Computed values

Task: estimate the r2SCAN result for MnNi₆Al (P4/mmm).
Answer: unscreened plasma energy of free electrons 5.24 eV, least unscreened plasma energy over polarisations 5.17 eV, lowest plasmon 12.22 eV, plasmonic quality −ε1/ε2 at 633 nm 0.02, sunlight absorbed by an opaque piece 36 % and daylight through a 10 nm film 16 %

Q: What does r2SCAN give for Sc6AsP2Se3 (C2/m)?
A: The unscreened plasma energy of free electrons is 3.75 eV, the least unscreened plasma energy over polarisations is 2.99 eV, the lowest plasmon is 1.48 eV, the width of clear window above plasmon is 0.00 eV, the sunlight absorbed by an opaque piece is 59 % and the daylight through a 10 nm film is 54 %.

Task: estimate the r2SCAN+rVV10 result for CsCuPS4 (I4/mcm).
Answer: mean Bader charge (Cs) 0.84 e, mean Bader charge (Cu) 0.72 e, mean Bader charge (P) 1.60 e and mean Bader charge (S) -0.79 e

Q: What does r2SCAN give for CdPtSbO₆ (P-31c)?
A: The electrons per atom (filled shells, Sb 5p) is 1.0, the band centre from the Fermi level (filled shells, Sb 5p) is -5.05 eV, the electrons per atom (filled shells, O 2p) is 5.0 and the band centre from the Fermi level (filled shells, O 2p) is -3.20 eV.

Q: What does r2SCAN+U give for Li₃Fe₂(PO₄)₂F₂ (P-1)?
A: The largest spin moment within a sphere is 4.04 μB.

Q: What does r2SCAN give for Ba4BiSn3O12 (Im-3m)?
A: The mean Bader charge (Ba) is 1.59 e, the mean Bader charge (Bi) is 2.32 e, the mean Bader charge (Sn) is 2.53 e and the mean Bader charge (O) is -1.36 e.

Q: What does HSE06 give for Cs₄Nb₃Si₄O₁₇ (C2/m)?
A: The sizes of the largest moments within atomic spheres (Nb) is 0.24 μB.

Q: What does r2SCAN give for SrRuZn₃ (C2/m)?
A: The interband ε2 (3 eV) is 11 and the interband ε2 (5 eV) is 5.8.

Q: What does r2SCAN+rVV10 give for NaNpCl₅ (C2/c)?
A: The electron density of states mass is 8.6 m_e, the effective density of conduction states at 300 K is 6.3e+20 per cm³, the distance to the next conduction band of its spin is 0.04 eV, the distance to the conduction bottom of the other spin is 0.66 eV, the hole mass is 15 m_e and the hole density of states mass is 8.2 m_e.

Q: What does r2SCAN give for W₂Pd₃Pt₄ (C2/m) (remark: metallic, and in good metals electrons carry most of the heat)?
A: The bulk over shear modulus is 2.38, the longitudinal sound speed is 4.87 km/s, the transverse sound speed is 2.53 km/s, the mean sound speed is 2.83 km/s, the Debye temperature is 342 K and the minimum lattice thermal conductivity is 0.91 W/(m K).

Q: What does r2SCAN+rVV10 give for CsNaAgAs (P2₁/m)?
A: The energy of formation is -0.44 eV/atom.

Q: What does r2SCAN+U give for MgV₂O₅ (Cmcm)?
A: The electron mass (along a) is 2.9 m_e, the electron mass (along b) is 11 m_e and the electron mass (along c) is 11 m_e.